Simulation summary

Task: estimate the r²SCAN result for K3Bi2V3O12 (space group C2/c).
Answer: formation energy from the elements -2.3 eV per atom